| Compound | Space group | System | Functional | Strain normal to the (0001) plane [%] |
|---|---|---|---|---|
| ZnO | P3m1 | +2.4% biaxial strain in the (0001) plane | HSE06 | -1.999 |
| Mg2Ga3AlO8 | R3m | -0.75% biaxial strain in the (0001) plane | r²SCAN | 0.465 |
| GaIn3Sc3N7 | #160 | biaxially strained by -0.5% in the (0001) plane | r²SCAN | 0.233 |
| GaBNAs | #187 | biaxially strained by -1% in the (0001) plane | HSE06+D3 | 0.209 |
| TiHf2Te6 | #164 | biaxially strained by +1% in the (0001) plane | r²SCAN+D3(BJ) | -0.629 |
| Al2InScN4 | #160 | biaxially strained by +1.5% in the (0001) plane | r²SCAN | -0.527 |
| Mo2WO8 | #164 | biaxially strained by -1.5% in the (0001) plane | r²SCAN+rVV10 | 2.940 |
| Cd3Hg2S4Se | #160 | biaxially strained by +1% in the (0001) plane | r²SCAN | -0.955 |
| GeAs2Te4 | #166 | biaxially strained by +1.2% in the (0001) plane | r²SCAN+rVV10 | -1.397 |
| SnSi3 | #156 | biaxially strained by -0.75% in the (0001) plane | r²SCAN | 0.240 |
| Ga3B2P3Sb2 | R3m | -0.5% biaxial strain in the (0001) plane | r²SCAN | 0.201 |
| Al2In3AsSb4 | #160 | biaxially strained by -1% in the (0001) plane | r²SCAN | 0.551 |